Computed values

r²SCAN run on amorphous In-Ga-Zn oxide (In:Ga:Zn = 2:3:1), O atom (bonded to 1 In, 1 Ga and 2 Zn; 2.75 Å from the defect) at interstitial H (charge -1; as a hydroxyl; nearest metals Zn at 2.3 Å, Zn at 2.4 Å, Ga at 2.5 Å, Ga at 2.6 Å and Zn at 2.7 Å) (remark: such values missed their lab check; a learned potential made the glass; metals trap two of the electrons, and in HSE06 such forms are almost never as stable as charge +1) finished: C_Q(¹⁷O) = 2.35 MHz, asymmetry parameter of the nuclear quadrupole interaction = 0.61
LAK on r2SCAN geometries run on amorphous GaZnO_x (Ga/Zn = 2/1), O atom (bonded to 3 Ga; 2.75 Å from the defect) at interstitial H (charge -1; as H on metal; nearest metals Ga at 1.5 Å, Ga at 2.5 Å, Ga at 2.8 Å, Ga at 3.0 Å and Ga at 3.1 Å) (remark: such values missed their lab check; a learned potential made the glass; usually not the lowest form at this charge) finished: C_Q(¹⁷O) = 4.53 MHz